Calculated properties

| Formula | Space group | Case | Functional | Result | lab value |
|---|---|---|---|---|---|
| orthorhombic SeTeZn₂ | Pmc2₁ | - | Stillinger-Weber (force field) | bulk modulus B_0 74 GPa | - |
| K2La2Zr3SnO12 | I4mm | - | DFT-PBE | computed band gap 3.13 eV | - |
| trigonal O₂Sn | P3₂21 | (0001) surface plane, 14.6 Å film | DFT-PBEsol | electron affinity 5.81 eV | O2Sn (P42/mnm): electron affinity 4.9 eV |
| MgZnSSe | P3m1 | (11-20) surface, 6.1 Å film | HSE06@PBE | IP 6.79 eV | - |